Simulation summary

Pca2₁ Hf0.5Zr0.5O2 with 3.12% Sr on cation sites, compensated by vacancies on 1.56% of O sites, (001) film at +3% biaxial strain, one quasi-random Zr16Hf15SrO63 cell, uniform polarization reversal with the polar and spacer layers swapping roles / DFT (LDA) (remark: not checked against measurements) / ΔE between final and initial polarization states, E_final − E_initial, with dopants kept on their original sites 10.3 meV per formula unit / P_s along c (ΔP/2) 42.3 μC cm⁻²